Simulation summary

[LDA on PBEsol geometries] amorphous Ti48W12N40, melt-quenched (remark: a learned potential made the glass): DOS(EF) = 0.52 states/(eV atom)
[r2SCAN+rVV10//rev-vdW-DF2] the reaction Ir(CH2CHCH2)3* → Ir(CH2CHCH2)2(CH2CCH2)* + H* on Ir(211) precovered with 7.7 CO per nm², 1.82 nm² cell (remark: the same calculation in rev-vdW-DF2 missed its lab check on clean surfaces' barriers): intrinsic activation energy of the surface step, from the adsorbed reactant = 0.84 eV, ΔΔE_TS (covered − clean, each vs. gas phase) = 2.86 eV